{"formula": "La2Ti3O7Se2", "sg": "Cmc21", "xc": "hybrid DFT (HSE06)", "mean atomic volume [Å^3/atom]": 16.9}
{"formula": "intermetallic ScPt2(114) slab", "sg": "I41/amd", "xc": "DFT (r2SCAN)", "surface energy σ [J/m²]": 1.87}
{"formula": "LiSc2Ti2N5 (lithium scandium titanium nitride)", "sg": "P-1", "xc": "hybrid DFT (HSE06)", "ΔEf [eV atom⁻¹]": -1.72}
{"formula": "LiMgAlO3 (lithium magnesium aluminum oxide)", "sg": "P3112", "case": "(11-22) face", "xc": "DFT (r2SCAN)", "surface energy σ [J/m²]": 1.05}